Computed values

| crystal | symmetry | case | method | remark | result |
|---|---|---|---|---|---|
| NaCl-type AmAs | - | - | DFT (r2SCAN) | - | elastic stiffness c44 26.88 GPa; largest on-site spin moment 6.056 μ_B; Poisson's ratio ν_H in the Hill approximation 0.229; isotropic aggregate V_P 3.413 km/s; v_t (polycrystal) 2.023 km/s; Debye temperature (elastic) 223.7 K |
| (001)-oriented GeSi₄ surface | I4₁/amd | 13.7 Å layer with hydrogen surface passivation | MS-B86bl | doubtful: it includes the strain energy of another functional's geometry | surface energy referenced to the bulk and molecular H₂ 0.496 J/m^2 |
| CuCo3Ni2S8 | R3m | neutral Cu-on-Ni antisite (6-fold site), 28-atom cell, from the pure elements | PET-OMat-S (machine-learned potential) | - | defect formation energy 1.09 eV |
| GaNb₂C MAX phase | - | C-site Ge (GeC), 1 of 8 replaced | r2SCAN+D3(BJ) | - | N(E) within ~0.4 eV of E_F 0.431 states/eV per atom |
| W-Ga-Al compound W₂Ga₂Al₇ | - | (010)-oriented film, around 12 Å in thickness, indices relative to the ordered structure's axes | DFT (r2SCAN) | - | electron work function 4.09 eV |
| SrGe2As2 | R-3m | sheet, 3 layers | MGGAC | - | ionisation energy 4.21 eV |
| iridium platinum germanide (Ir₃PtGe₄) | Pm | - | MS-PBEl | - | N(E) within ~0.4 eV of E_F 0.368 states/eV per atom |
| europium gold germanide (EuAu₂Ge₂) | I4/mmm | - | hybrid DFT (HSE06) | - | magnetization M 1.40 μB/atom |
| infinite-layer CuCaO₂ | - | Cu-site Rh (RhCu), 1 of 8 replaced | DFT (r2SCAN) | - | largest on-site spin moment 0.714 μ_B |
| lithium yttrium molybdenum oxide (LiYMo₃O₈) | P3m1 | O-site N (NO) (next to 1 Li), 1 of 24 replaced | hybrid DFT (HSE06) | - | calculated maximum gap around the Fermi energy 1.985 eV; calculated HOMO-LUMO energy gap ΔE_HL 0.000 eV |
| PdRuF6 | R-3 | - | DFT (r2SCAN) | - | N(E) within ~0.2 eV of E_F 0.554 states/eV per atom; largest on-site spin moment 1.400 μ_B |
| copper germanide (Cu₃Ge) | Pm3̄m | (311) slab, film 4.4 angstroms in thickness | GAM | - | N(E) within ~0.2 eV of E_F 0.242 states/eV per atom |